compound & symmetry & system & theory & surface energy [J/m²] \\
\hline
Ba₃CF₇O₃Sc (010) & Cmcm & Sc termination above 4 F and 2 Ba & r2SCAN & 0.7 \\
sodium strontium orthoborate (010) & P2₁/c & Na termination above O & r2SCAN & 0.7 \\
strontium magnesium fluoride (010) & Cmc2₁ & F termination above SrF & r2SCAN & 0.5 \\
1T-hafnium disulfide (0001) & P3̄m1 & S termination above Hf & r2SCAN+rVV10 & 0.2 \\
Fe₁₀Si (112) & C2/m & Fe₁₀Si termination above Fe₁₀Si & r2SCAN & 2.5 \\
AsBi₃S₆ (110) & Cmc2₁ & S termination above Bi & r2SCAN+rVV10 & 0.4 \\
SSeSi (001) & C2/m & Se termination above S & r2SCAN+rVV10 & 0.1 \\
calcium ferrite-type CaAl2O4 & Pnma & (100) surface, ending in Ca over O & r2SCAN & 1.7 \\
orthorhombic iron diselenide (101) & - & Se termination above Fe & r2SCAN & 0.8 \\
lanthanum nickel borocarbide (101) & I4/mmm & half a layer of La termination above Ni & r2SCAN & 1.7 \\
CrSn₂ (010) & Fddd & Sn termination above Cr₂Sn₂ & r2SCAN & 0.7 \\
ordered MnNi₂Ga₀.₅Al₀.₅ (001) & P4/mmm & half a layer of MnGa termination above 2 Ni & r2SCAN & 2.2 \\